Computed values

## hexagonal TaSi2 (P6222), suspended 0.47 nm diameter [0001]-oriented nanowire, periodic Ta3Si5 cell of 8 atoms, current parallel to the wire, at 300 K
r²SCAN results
remark: not checked against measurements; very sensitive to the Fermi level; another spin state competes
G_ball: 1.83 G₀
area-normalized ballistic conductance: 0.804 ×10¹⁵ S/m²
ballistic conductance per unit area relative to bulk: 2.41
conductivity relative to bulk at the same constant relaxation time: 1.56

## Si(100)-(2×1), with one F on each dimer atom, surface Si atom (bonded to 3 Si, and to N of the adsorbate; 1.4 Å below the adsorbate-free surface's top heavy atom) beside reacted Sn(NMe2)4 (split into C6H18FN3Sn (with F from the slab, with no bond to the surface) and C2H6N (on Si)), coverage 0.85 per nm²
r2SCAN+rVV10 results
remark: other products may be lower
min. Si-Si bond distance: 2.37 Å
Si-Si bond length (max): 2.41 Å
interatomic distance of the Si-N bond (substrate to adsorbate): 1.72 Å

## formation of CH3N* and H* from adsorbed CH3NH on (010)-oriented ScSi with Sc/Si surface termination (Miller indices for c < a < b)
harmonic transition-state theory on optB88-vdW//rev-vdW-DF2 results
remark: the same calculation in rev-vdW-DF2 missed its lab check on barriers
base-10 logarithm of the forward reaction rate constant in s⁻¹ at 200 °C: -2.5
base-10 logarithm of the forward reaction rate constant in s⁻¹ at 300 °C: 0.1
base-10 logarithm of the forward reaction rate constant in s⁻¹ at 400 °C: 2.0
log10(k_rev/s⁻¹) at 300 °C, per site at unit coverages: 2.6

## near-interface Ga vacancy, Al2O3 on As-terminated (001) In0.5Ga0.5As, 5.4 Å into In0.5Ga0.5As from interface 2, lower As-terminated (001) In0.5Ga0.5As against Al2O3, site bonded to 4 As
HSE06 results
remark: one site in one model; the defect moves or rebonds away from this site
integrated spin density in charge state +1: 0.00 Bohr magnetons
shortest As–As internuclear distance across the vacancy with defect charge q = +1: 2.48 Å

## gaseous Sn(iPr)(NMe2)3, name: tris(dimethylamido)(isopropyl)tin
G0W0@ωB97X-D3(BJ)//ωB97X-D3(BJ) results
remark: not checked against measurements
electron binding energy of occupied level 20, numbered downward from the highest with degenerate levels taken together: 20.2 eV
electron binding energy of occupied level 21, numbered downward from the highest with degenerate levels taken together: 22.5 eV
electron binding energy of occupied level 22, numbered downward from the highest with degenerate levels taken together: 24.8 eV
electron binding energy of occupied level 23, numbered downward from the highest with degenerate levels taken together: 27.0 eV

## cubic GaP, V_P–H_i complex, charge -1, spin 1/2, about Cs symmetry, nucleus: Ga with 1 H at 2.29 Å and 3 P at 2.39 to 2.40 Å, with the most spin
PBEsol on HSE06 geometries results
remark: the isotropic part lacks core polarization
A_iso(⁶⁹Ga): 2028 MHz
anisotropic part (A∥ − a_iso)/2 of the ⁶⁹Ga hyperfine interaction: 60.6 MHz

## wurtzite GaN (P63mc), Cd_Ga–F_i complex, charge -1, spin 1/2, about C1 symmetry, nucleus: Cd with 4 N at 2.15 to 2.52 Å and 1 F at 2.37 Å, part of the defect, 2.52 Å from the atom with the most spin
DD-PBE0 on HSE06 geometries results
remark: the isotropic part lacks core polarization
Fermi contact coupling constant of ¹¹¹Cd: 197 MHz
anisotropic ¹¹¹Cd hyperfine coupling constant b (A∥ = a + 2b): -21.9 MHz

## Ga-Zn-O in the amorphous phase (Ga:Zn at. ratio 1:5), O atom (neighbours Zn at 1.93 Å (which has 3 O), Zn at 1.94 Å (4 O), Zn at 1.95 Å (4 O), Zn at 2.15 Å (4 O)), pristine, quenched model 5, 1 eV broadening, energies calibrated against the measured ZnO peak
r2SCAN with a full core hole results
remark: such values missed their lab check; a learned potential made the glass
onset energy of the oxygen K-edge NEXAFS spectrum at the 0.25 Mb level: 531.87 eV
centre of gravity of the oxygen K-edge X-ray absorption spectrum over 528–548 eV: 538.84 eV
X-ray absorption peak energy Ep (O K edge, 1st of 3 peaks): 534.2 eV
O K-edge NEXAFS peak energy (2nd peak out of 3): 537.3 eV
energy position of peak 3 of 3 in the O K-edge absorption spectrum: 542.9 eV

## zircon-type HfSiO4, Al_Si–F_O complex, charge +1, spin 1/2, about C1 symmetry, nucleus: O with 1 Al at 1.79 Å and 2 Hf at 2.20 to 2.36 Å, with the most spin
DD-PBE0 on HSE06 geometries results
isotropic hyperfine parameter a for ¹⁷O: -48.7 MHz
¹⁷O anisotropic HFCC A_aniso (A∥ = A_iso + 2A_aniso): -126 MHz
¹⁷O NQCC: -14.7 MHz
Voronoi spin population of the atom: 0.849 electrons

## Hf0.5Zr0.5O2 (polar orthorhombic, No. 29) doped with La on 6.25% of cation sites and Cl on 3.12% of anion sites, 0 GPa, one Hf15Zr15La2O62Cl2 quasirandom supercell, spatially uniform +P to −P switching, tetragonal pathway
PBEsol results
remark: not checked against measurements; the tetragonal structure is distorted
switching barrier Eb: 80.9 meV per formula unit
reaction energy of polarization switching, E_final − E_initial, without dopant rearrangement: 37.1 meV per formula unit
spontaneous polarization Ps (half the switched charge along c): 52.1 μC/cm²

## aqueous [Cu(NO3)(OH)(H2O)4], octahedral, doublet, ligand bound by 1 O; ligand, in any protonation state: nitrate
B3LYP-D4/C-PCM with no outer waters results
Cu–ligand bond length (O donor): 2.049 Å
copper–hydroxide bond length: 1.889 Å
shortest Cu–OH2 bond length: 2.092 Å
length of the longest copper–water bond: 2.417 Å

## Ga-Zn-O in the amorphous phase (Ga:Zn at. ratio 1:2), O vacancy holding one H (charge 0; as H on metal; the missing O was bonded to 1 Ga and 2 Zn; nearest metals Zn at 1.2 Å, Ga at 1.7 Å, Zn at 2.5 Å, Zn at 3.3 Å and Ga at 3.4 Å)
LAK on r2SCAN geometries results
remark: not checked against measurements; a learned potential made the glass; it may ionize in a larger cell; this form is never the stable one in HSE06
root-mean-square width of the entire electron spin resonance spectrum arising from indium, gallium and hydrogen hyperfine interactions: 78.5 mT
standard deviation of the complete electron paramagnetic resonance line shape from hyperfine coupling to all indium, gallium and hydrogen nuclei but the single largest contributor: 3.7 mT
effective fraction of the ~160-atom cell over which the spin is delocalised (participation ratio): 0.045

## Hf(N(CH3)2)2Cp adsorbed on the Hf/N-terminated HfN(100) surface
r2SCAN+rVV10//rev-vdW-DF2 results
remark: the same calculation in rev-vdW-DF2 missed its lab check
ΔEf [Hf(s), CH4(g), NH3(g), H2(g) reference]: 5.76 eV

## WN (Pm-3m), B migration by the interstitial mechanism
RPBE + harmonic transition-state theory on rescaled r2SCAN geometries and vibrations results
remark: not checked against measurements; a lower path may have been missed
log10 of the diffusion coefficient in m²/s at 100 °C: -74.2
log10 of the diffusion coefficient in m²/s at 400 °C: -43.3
log10 of the diffusion coefficient in m²/s at 800 °C: -28.9
effective activation energy of diffusivity, −kB d(ln D)/d(1/T), at 400 °C: 5.15 eV
log10 of the diffusion pre-exponential factor D0 (m²/s) at 400 °C: -4.8

## amorphous mixed oxide of indium, gallium and zinc in the atomic proportions 5:1:6, O atom (bonded to 1 In, 1 Ga and 1 Zn; 2.95 Å from the defect) at an O vacancy (charge 0; the missing O was bonded to 2 In and 2 Zn; nearest metals In at 1.8 Å, In at 1.9 Å, Zn at 2.0 Å, Zn at 2.6 Å and Ga at 3.7 Å)
r²SCAN results
remark: not checked against measurements; a learned potential made the glass; with the core hole its sign may differ
O 1s XPS binding energy shift (initial-state approximation) referenced to the mean of all O sites in the defect-free film: 0.51 eV
initial-state contribution to the O 1s binding energy shift, referenced to the same atom with no defect present: 0.24 eV

## an N vacancy with added O near the interface of Al2SiO5 on GaN(0001), 1.5 Å into the GaN from interface 1, the Ga face, (0001), of GaN against Al2SiO5
HISS results
remark: one site in one model; the defect moves or rebonds away from this site; not checked against measurements
dissociation energy for release of a free O atom, defect charge q = +1 in both initial and final states: 7.54 eV